First-principles data

| compound | space group | system | method | remark | result |
|---|---|---|---|---|---|
| NaSeO₄ | P-1 | - | r²SCAN | doubtful | reciprocal of the direction-averaged inverse hole effective mass 7.505 m₀ |
| NaHSe | C2/m | - | N12 | doubtful | reciprocal of the direction-averaged inverse hole effective mass 1.351 m₀ |
| BaCaAl₄Se₄Te₄ | C222 | -0.75% [010] uniaxial strain | r²SCAN | - | reciprocal of the direction-averaged inverse hole effective mass 0.637 m₀; E_strain 0.218 meV per atom; σ_uniaxial (tensile > 0) -0.281 GPa |
| rubidium platinum fluoride Rb₂PtF₆ | P-3m1 | - | GGA-PBEsol | doubtful | reciprocal of the direction-averaged inverse hole effective mass 6.007 m₀ |
| C₂₇H₂₂N₂O | P-1 | at 2 GPa | LDA | - | reciprocal of the direction-averaged inverse hole effective mass 2.105 m₀ |
| Ag2ZnSnS4 | P-42c | - | r²SCAN | - | reciprocal of the direction-averaged inverse hole effective mass 0.354 m₀ |
| B₂Al₂P₃Sb | Cm | - | GGA-PBEsol | - | reciprocal of the direction-averaged inverse hole effective mass 0.261 m₀; Hill shear modulus 65.51 GPa; E_VRH 161.9 GPa; polycrystalline Poisson's ratio ν (Hill average) 0.236; Vickers hardness H_V from an empirical formula 9.893 GPa |
| HfO2 | P42/nmc | - | GLLB-SC | doubtful | reciprocal of the direction-averaged inverse hole effective mass 1.508 m₀ |